We ran r2SCAN on a neutral Al vacancy in YGaAl2 (P4/mmm) (32-atom cell) and found that its mean outward shift of the defect site's first shell of neighbours is -0.005 Å and its largest shift of a host atom is 0.095 Å.